G0W0 with spin-orbit coupling predicts that MgZnBeTe<sub>3</sub> (space group Cc) has a calculated bandgap energy of 3.27 eV.
DFT-HSE06 predicts that CoGa<sub>2</sub> (space group Fddd) has a calculated bandgap energy of 0.00 eV.
DFT-HSE06 gives RhTaO<sub>4</sub> (space group P2) a calculated bandgap energy of 2.89 eV.
DFT-HSE06 predicts that Y<sub>12</sub>Si<sub>24</sub>N<sub>43</sub> (space group Cmm2) has a calculated bandgap energy of 1.40 eV.